First-principles data

Within RPBE, the (0001) surface of ZrMn6Ge6 (P6/mmm) is found to have a work function Φ of 4.74 eV.
Within r²SCAN, a (111) slab of hafnium zirconium oxide Hf2Zr2O (#12) is found to have a work function Φ of 3.79 eV.
A (20-1) slab of manganese rhodium titanium sulfide Mn2RhTi2S8 (#12) was studied in r²SCAN, where its work function Φ equals 5.22 eV.
A (105) slab of zirconium rhodium silicide ZrRh2Si2 (#139) was studied in r²SCAN, where its work function Φ equals 4.31 eV.
A (110) slab of intermetallic Ag5In2 (#66) was studied in r²SCAN, where its work function Φ equals 4.34 eV.
Within r²SCAN, the (10-11) surface of YIr3 (R-3m) is found to have a work function Φ of 3.40 eV.
A (110) slab of intermetallic TiV4W (#12) was studied in r²SCAN, where its work function Φ equals 3.97 eV.
A (100) slab of As2Se6S (#12) was studied in r2SCAN+D4, where its work function Φ equals 5.61 eV.
Within PBEsol, a (103) slab of molybdenum silicide MoSi (#129) is found to have a work function Φ of 4.52 eV.
A (001) slab of holmium rhodium silicide HoRh2Si2 (#139) was studied in r²SCAN, where its work function Φ equals 2.90 eV.
A (104) slab of intermetallic Sc3TiNi4 (#123) (spin polarization neglected) was studied in r²SCAN, where its work function Φ equals 3.65 eV.
A (112) slab of titanium gallium antimonide Ti2GaSb3 (#115) was studied in r²SCAN, where its work function Φ equals 4.55 eV.
A (021) slab of zirconium tantalum carbide ZrTa2C (#65) was studied in r2SCAN+rVV10, where its work function Φ equals 4.35 eV.
A (221) slab of intermetallic Mn3Ni5 (#65) was studied in r²SCAN, where its work function Φ equals 4.70 eV.
A (110) slab of intermetallic Mg2AgIn (#123) was studied in r²SCAN, where its work function Φ equals 3.93 eV.
A (331) slab of intermetallic Ti2TcCo (#225) was studied in r²SCAN, where its work function Φ equals 4.16 eV.